We ran r²SCAN on ZrMnRh2 (space group No. 123) and found that its charge-current spin polarization Pj (majority spin positive) is -36 %, its minimum plasma energy ħω_p over all directions is 3.74 eV, its largest principal value of the plasma frequency tensor is 5.09 eV, its resistivity scaling figure of merit ρ0 × λ is 18.3 10⁻¹⁶ Ω m², its ρ × λ (best axis) is 11.8 10⁻¹⁶ Ω m² and its ρλ along the worst axis is 25.4 10⁻¹⁶ Ω m².

We ran r²SCAN on HfCrAl6 (space group No. 123) and found that its charge-current spin polarization Pj (majority spin positive) is 0.00 %, its minimum plasma energy ħω_p over all directions is 2.24 eV, its largest principal value of the plasma frequency tensor is 4.19 eV, its resistivity scaling figure of merit ρ0 × λ is 19.9 10⁻¹⁶ Ω m², its ρ × λ (best axis) is 15.8 10⁻¹⁶ Ω m² and its ρλ along the worst axis is 42.2 10⁻¹⁶ Ω m².

We ran r²SCAN on TmNi2Ge2 (space group No. 139) and found that its charge-current spin polarization Pj (majority spin positive) is 0.00 %, its minimum plasma energy ħω_p over all directions is 4.51 eV, its largest principal value of the plasma frequency tensor is 5.94 eV, its resistivity scaling figure of merit ρ0 × λ is 10.8 10⁻¹⁶ Ω m², its ρ × λ (best axis) is 8.7 10⁻¹⁶ Ω m² and its ρλ along the worst axis is 12.3 10⁻¹⁶ Ω m².

We ran r²SCAN on La2Rh2Zn (space group No. 15) and found that its charge-current spin polarization Pj (majority spin positive) is 0.00 %, its minimum plasma energy ħω_p over all directions is 2.48 eV, its largest principal value of the plasma frequency tensor is 2.70 eV, its resistivity scaling figure of merit ρ0 × λ is 25.2 10⁻¹⁶ Ω m², its ρ × λ (best axis) is 24.1 10⁻¹⁶ Ω m² and its ρλ along the worst axis is 27.1 10⁻¹⁶ Ω m².

We ran r²SCAN on TmFeAl (space group No. 38) and found that its charge-current spin polarization Pj (majority spin positive) is 11 %, its minimum plasma energy ħω_p over all directions is 1.74 eV, its largest principal value of the plasma frequency tensor is 2.57 eV, its resistivity scaling figure of merit ρ0 × λ is 25.7 10⁻¹⁶ Ω m², its ρ × λ (best axis) is 20.8 10⁻¹⁶ Ω m² and its ρλ along the worst axis is 40.1 10⁻¹⁶ Ω m².

When ThFeAl4 (space group No. 63) is calculated with r²SCAN, the charge-current spin polarization Pj (majority spin positive) is 0.00 %, the minimum plasma energy ħω_p over all directions is 1.78 eV, the largest principal value of the plasma frequency tensor is 3.74 eV, the resistivity scaling figure of merit ρ0 × λ is 20.5 10⁻¹⁶ Ω m², the ρ × λ (best axis) is 14.0 10⁻¹⁶ Ω m² and the ρλ along the worst axis is 55.9 10⁻¹⁶ Ω m².

When Fe5Co4 (space group No. 139) is calculated with r²SCAN, the charge-current spin polarization Pj (majority spin positive) is 85 %, the minimum plasma energy ħω_p over all directions is 6.38 eV, the largest principal value of the plasma frequency tensor is 6.74 eV, the resistivity scaling figure of merit ρ0 × λ is 10.7 10⁻¹⁶ Ω m², the ρ × λ (best axis) is 9.7 10⁻¹⁶ Ω m² and the ρλ along the worst axis is 13.6 10⁻¹⁶ Ω m².

We ran r²SCAN on Er2MnIr3 (space group No. 194) and found that its charge-current spin polarization Pj (majority spin positive) is 0.00 %, its minimum plasma energy ħω_p over all directions is 1.55 eV, its largest principal value of the plasma frequency tensor is 1.78 eV, its resistivity scaling figure of merit ρ0 × λ is 31.4 10⁻¹⁶ Ω m², its ρ × λ (best axis) is 28.9 10⁻¹⁶ Ω m² and its ρλ along the worst axis is 38.2 10⁻¹⁶ Ω m².